First-principles data

DFT (PBEsol) predicts that substitutional Pt on the Pd site (next to 6 Au, 2 Cr and 4 Pd) in CrPd<sub>3</sub>Au<sub>2</sub> (P2/m) (1 of 12 replaced) has a substitution energy of 0.1 eV.

DFT (PBEsol) predicts that YIrSn (Pnma) has a volume of 21 Å³ per atom.

HSE06 hybrid DFT predicts that a two-dimensional crystal of CaPb<sub>2</sub>Br<sub>6</sub> (C2/m) (thickness 1 layer) (remark: doubtful: it includes the strain energy of another functional's geometry) has a formation energy of -1.5 eV per atom.

r2SCAN meta-GGA gives the (110) TaPd<sub>2</sub>Zn surface (P4/mmm) (4.0 Å thick) a mean distance to the nearest neighbour of 2.673 Å, a distance between the film's outermost nuclei of 2.047 Å and a shortest distance between two atoms of 2.661 Å.

HSE06 hybrid DFT predicts that the (010) Sc<sub>5</sub>PS<sub>4</sub> surface (Immm) (10.3 Å thick) has a density of states within about 0.2 eV of the Fermi level of 0.507 states/eV per atom.

HLE17 gives Y3CoAlS7 (P63) a largest spin moment on one atom of 1.095 μB.

SevenNet-l3i5 (machine-learned potential) gives a neutral Te vacancy defect (site 6 of 8) in Be<sub>4</sub>CdZn<sub>3</sub>Te<sub>8</sub> (P3m1) (vs. pure elements, 48 atoms/cell) a formation energy of 1.2 eV.

HSE06 hybrid DFT gives a neutral Pt vacancy defect (site 1 of 4) in Ca<sub>2</sub>ScPt<sub>7</sub>P<sub>3</sub> (I-4m2) (periodic cell with 26 atoms) a density of states within about 0.4 eV of the Fermi level of 0.267 states/eV per atom.

r2SCAN meta-GGA gives a neutral In-on-Ti antisite (site 4 of 4) in Ti6InBi (Amm2) (32-atom cell) a density of states within about 0.4 eV of the Fermi level of 1.093 states/eV per atom.

r2SCAN meta-GGA gives substitutional Ni on the Co site (11-fold site) in CuCo<sub>2</sub>Ge<sub>2</sub> (P2/c) (1 of 12 replaced) a lattice constant a of 3.832 Å, a lattice constant b of 6.626 Å, a lattice constant c of 4.966 Å, a mean distance from the doped site to its 11 nearest neighbours of 2.491 Å and a change in volume per atom of 0.204 %.

DFT (PBEsol) gives the (001) surface of CrPd3Au (C2/c) (9.0 Å film) (remark: not the ground state) a work function of 5.0 eV.

MS-B86bl gives a two-dimensional crystal of MoReS<sub>3</sub>Te (Pmn2<sub>1</sub>) (thickness of 4 layers) (remark: doubtful) a work function of 4.2 eV.

r²SCAN+SOC gives the (11-20) Sr<sub>6</sub>Pt<sub>2</sub>Au surface (P-31m) (3.7 Å thick) a density of states within about 0.2 eV of the Fermi level of 0.629 states/eV per atom.

HSE06 hybrid DFT predicts that a neutral Sr vacancy in SrTiPd6 (P4/mmm) (32-atom cell, from the pure elements) (remark: doubtful: it includes the strain energy of another functional's geometry) has a formation energy of 3.3 eV.

DFT (PBEsol) gives Au<sub>16</sub>Al<sub>7</sub>Ge (Cmmm) (intermediate pair configuration) a density of states within about 0.4 eV of the Fermi level of 0.250 states/eV per atom and an interaction energy of the pair (negative for attraction) of -0.005 eV.

PET-OMat-S (machine-learned potential) gives Sr<sub>2</sub>TiNbB<sub>8</sub> (Immm) a formation energy of -0.4 eV per atom.